{"formula": "O_i in a-In-Ga-Zn-O (In:Ga:Zn = 5:1:6)", "case": "mean over sites", "xc": "HSE06 hybrid DFT", "remark": "a learned potential made the glass; not checked against measurements; it may sooner change its charge at some sites; a lower hop is often missed", "lowest single-hop barrier (charge -2, the spare oxide ion moves on) [eV]": 0.76}